[DFT-PBE] In8TeSeS6 in Cm: hole mass (harmonic mean over directions) = 0.878 m_e, shear modulus (Hill average) = 13.40 GPa, Young's modulus (Hill average) = 31.37 GPa, highest zone-centre vibration of the computed cell = 302.9 cm⁻¹, energy of mixing from In4SeS3 and In4TeS3 in the Pm structure = 0.984 meV/atom, Poisson's ratio (Hill average) = 0.171
[RPBE+D3] GeSi5N8 in Pm, neutral nitrogen monovacancy (site 2 of 8), supercell size: 28 atoms: net spin moment of the cell = 0.958 μB, largest spin moment on one atom = 0.157 μB
[DFT-PBEsol] Li6CdZn in R-3m, copper atom occupying a lithium lattice site (next to 1 Cd, 10 Li and 3 Zn), 1/24 substitution: lattice constant a = 4.517 Å, lattice constant c = 22.21 Å, mean distance from the doped site to its 14 nearest neighbours = 2.859 Å, change in volume per atom = -2.530 %
[r2SCAN+D3(BJ)] Zr3PtS4Te4 in Pm, chlorine atom occupying a sulfur lattice site (site 1 of 4), 1/8 substitution: lattice constant a = 6.501 Å, lattice constant b = 3.801 Å, lattice constant c = 12.72 Å, mean distance from the doped site to its 3 nearest neighbours = 2.894 Å, change in volume per atom = 0.215 %
[DFT-PBE] LaMnFeGe2 in I-4m2: volume = 18 Å³ per atom
[HSE06@PBE] CaMg2Sb2, (0001) thin film, approximately 8 Å thick: calculated band gap = 2.3 eV
[DFT-HSE06] TiSiC2 (11-20) in P3m1, 4.9 Å thick: calculated band gap = 1.2 eV
[B3LYP] GeSb2S4 in R3m, neutral sulfur monovacancy (site 1 of 4), supercell size: 28 atoms: calculated widest gap near the Fermi level = 0.822 eV, calculated gap between filled and empty levels = 0.822 eV